Task: estimate the r2SCAN meta-GGA result for Cd substituting for Si in Fe2Si (P-3m1) (1 in 12) (remark: doubtful).
Answer: substitution energy 2.8 eV

Task: estimate the r2SCAN meta-GGA result for Sr on the K site (12-fold site) in Ruddlesden-Popper K₃Zn₂F₇ (1-in-6 replacement).
Answer: substitution energy 0.2 eV

Task: estimate the GGA-PBEsol result for Te on the I site in TlBr₂I (P6₃/mmc, hexagonal) (1-in-8 replacement).
Answer: substitution energy 1.4 eV

Q: What does r2SCAN+SOC give for N on the C site in Hf₂Ru₆C (Fm-3m, cubic) (1-in-4 replacement)?
A: The substitution energy is -0.1 eV.

Q: What does GGA-PBEsol give for S substituting for O in Sc9In3O2 (P-3m1) (1 in 4)?
A: The substitution energy is 2.9 eV.

Task: estimate the HSE06 hybrid DFT result for Sb on the Ta site in Ta₄N₅ (I4/m, tetragonal) (1-in-16 replacement) (remark: doubtful: it includes the strain energy of another functional's geometry).
Answer: substitution energy 6.9 eV

Q: What does HSE06 hybrid DFT give for Zn on the Cu site in Ca₃Cu₄Ga₄ (I-43m, cubic) (1-in-16 replacement)?
A: The substitution energy is 0.0 eV.

Q: What does SCAN+rVV10 give for Cl substituting for S in Sc5Sb3S (P-31m) (1 in 6) (remark: doubtful: it includes the strain energy of another functional's geometry)?
A: The substitution energy is 0.8 eV.

Task: estimate the PET-OMAD-S (machine-learned potential) result for Au on the Pd site in SrPdGe₃ (I4mm, tetragonal) (1-in-5 replacement).
Answer: substitution energy 0.7 eV

Q: What does r2SCAN meta-GGA give for Au on the Sn site in BaSn₃O₄ (P-62c, hexagonal) (1-in-12 replacement)?
A: The substitution energy is 3.9 eV.

Q: What does MS1 give for Se substituting for P (site 1 of 2) in SrP (P-62m) (1 in 18) (remark: doubtful: it includes the strain energy of another functional's geometry)?
A: The substitution energy is -0.3 eV.

Task: estimate the HSE06 hybrid DFT result for Ta on the Mo site in Ti₃Mo₂Ni (P4/mmm, tetragonal) (1-in-8 replacement) (remark: doubtful: it includes the strain energy of another functional's geometry).
Answer: substitution energy 0.2 eV

Task: estimate the r2SCAN+rVV10+SOC result for Cu substituting for In (site 3 of 3) in In7Te10 (R32) (1 in 14) (remark: doubtful: it includes the strain energy of another functional's geometry).
Answer: substitution energy 1.4 eV

Q: What does BLYP give for S on the N site (site 2 of 2) in CaSiN₂ (Pna2₁, orthorhombic) (1-in-16 replacement) (remark: doubtful: it includes the strain energy of another functional's geometry)?
A: The substitution energy is 2.6 eV.

Task: estimate the DFT-LDA result for Se on the Sn site in Sn₆SiO₈ (I-4m2, tetragonal) (1-in-12 replacement) (remark: doubtful: it includes the strain energy of another functional's geometry).
Answer: substitution energy 2.4 eV

Q: What does r2SCAN meta-GGA give for Sb on the P site in CdSiP₂ (I-42d, tetragonal) (1-in-16 replacement)?
A: The substitution energy is 1.1 eV.

Q: What does GGA-PBEsol give for As on the O site in PdCoO₂ delafossite (1-in-14 replacement)?
A: The substitution energy is 4.4 eV.

Task: estimate the HSE06 hybrid DFT result for Pb on the Al site in GaAl₂BP₄ (Amm2, orthorhombic) (1-in-8 replacement) (remark: doubtful: it includes the strain energy of another functional's geometry).
Answer: substitution energy 3.2 eV

Task: estimate the MACE-MPA-0 (machine-learned potential) result for Si substituting for P in B4N3P (Amm2) (1 in 8).
Answer: substitution energy 1.5 eV

Task: estimate the SCAN result for Na on the Ta site in C15 TaV₂ (1-in-8 replacement) (remark: doubtful: it includes the strain energy of another functional's geometry).
Answer: substitution energy 4.8 eV

Task: estimate the MACE-MPA-0 (machine-learned potential) result for Ga substituting for Fe in LaFeCN (P4/nmm) (1 in 8).
Answer: substitution energy 0.8 eV

Q: What does HSE06+D3(BJ) give for Te on the S site in ZrSSe (P6₃mc, hexagonal) (1-in-8 replacement) (remark: doubtful: it includes the strain energy of another functional's geometry)?
A: The substitution energy is 1.4 eV.

Task: estimate the GGA-PBEsol result for Br on the S site in Cu₂ZnSnSSe₃ (P1, triclinic) (1-in-4 replacement) (remark: doubtful).
Answer: substitution energy 0.5 eV

Task: estimate the GGA-PBEsol result for Sn on the Ge site in BaAu₂GeTe₄ (I222, orthorhombic) (1-in-4 replacement).
Answer: substitution energy -0.2 eV

Task: estimate the rMS-RPBEl result for Ti on the Si site (4-fold site) in Pt₂Si₃ (P6₃/mmc, hexagonal) (1-in-18 replacement) (remark: doubtful: it includes the strain energy of another functional's geometry).
Answer: substitution energy -0.6 eV

Task: estimate the vdW-DF result for Mo on the Mn site in MnIr₇ (I4/mmm, tetragonal) (1-in-4 replacement) (remark: doubtful: it includes the strain energy of another functional's geometry).
Answer: substitution energy -0.5 eV

Q: What does r2SCAN+D3(BJ)+SOC give for Zr on the Bi site (6-fold site) in BiO₂ (C2/c, monoclinic) (1-in-12 replacement)?
A: The substitution energy is -6.7 eV.

Q: What does GGA-PBEsol give for Be substituting for Al in ZnAl2O4 spinel (Fd-3m) (1 in 8)?
A: The substitution energy is 4.5 eV.

Q: What does DFT-LDA give for S on the P site in CaFeIrP₂ (I-4m2, tetragonal) (1-in-10 replacement) (remark: doubtful: it includes the strain energy of another functional's geometry)?
A: The substitution energy is 1.3 eV.

Task: estimate the vdW-DF-C09 result for Mo substituting for Nb (site 3 of 3) in Ta7Nb5 (Cmmm) (1 in 10) (remark: doubtful: it includes the strain energy of another functional's geometry).
Answer: substitution energy -0.3 eV

Q: What does r2SCAN meta-GGA give for Sn substituting for Pt in WPt2 (Immm) (1 in 18)?
A: The substitution energy is 2.0 eV.

Task: estimate the optB86b-vdW result for Mo on the Mn site in MnFeAs (F-43m, cubic) (1-in-8 replacement) (remark: doubtful: it includes the strain energy of another functional's geometry).
Answer: substitution energy -0.7 eV